DFT results

r²SCAN gives a N–N defect pair (N_i–N_i) in wurtzite gallium(III) nitride [P63mc, #186] (charge +1, C1 symmetry, local vibrational mode: the 5th highest of 7, in a phonon gap) a mode kinetic energy fraction on the second of the defect's two N atoms of 0.03. r²SCAN gives P on In's site next to a vacancy of In in zinc-blende InP [F-43m] (charge -1, Cs symmetry, local vibrational mode: the 3rd highest of 10 found about its light atoms) (remark: further local modes may be missing) a KE(defect P)/KE(mode) of 0.59, a fraction of the mode's kinetic energy on one P atom 2.28 Å from the defect P atom of 0.14, an E_kin(atom)/E_kin(mode) for P at 2.29 Å from the defect's P (higher ratio of 2 such atoms) of 0.11, a fractional contribution to the mode kinetic energy from the lesser contributor of 2 phosphorus atoms 2.29 Å from the defect's phosphorus of 0.07 and a tilt of the defect P atom's oscillation direction away from ⟨110⟩ of 23 deg. r²SCAN predicts that B on Al's site next to Ca on Al's site in wurtzite AlN [P63mc] (charge -1, Cs symmetry, local vibrational mode: the 3rd highest of 3, mostly of atoms other than the defect's B, in a phonon gap) has a mode kinetic energy fraction on N at 1.57 Å from the defect B atom (higher value of 2 such neighbors) of 0.33, a fractional contribution to the mode's kinetic energy from the smaller contributor of 2 nitrogen atoms 1.57 Å from the defect's boron of 0.23 and a fraction of the mode's kinetic energy on one N atom 1.45 Å from the defect B atom of 0.02.